First-principles data

| crystal | space group | functional | result | expt. |
|---|---|---|---|---|
| SrC2 | P2/c | r2SCAN meta-GGA | calculated density 3.62 g/cm3; decomposition energy (negative if stable) 58 meV/atom; energy of cohesion 5.76 eV per atom | SrC2 (I4/mmm): density 3.19 g/cm³ (pycnometry) |
| CuAl2SbO6 | P-1 | r²SCAN+rVV10 | calculated density 5.49 g/cm3; decomposition energy (negative if stable) 75 meV/atom; energy of cohesion 5.44 eV per atom | - |
| InMoO₃ | No. 148 | r²SCAN+U | calculated density 6.88 g/cm3 | - |
| Ra₂Ba₄Au₃Sb₃ | No. 164 | r²SCAN+rVV10 | calculated density 7.66 g/cm3; decomposition energy (negative if stable) 16 meV/atom; energy of cohesion 3.74 eV per atom | - |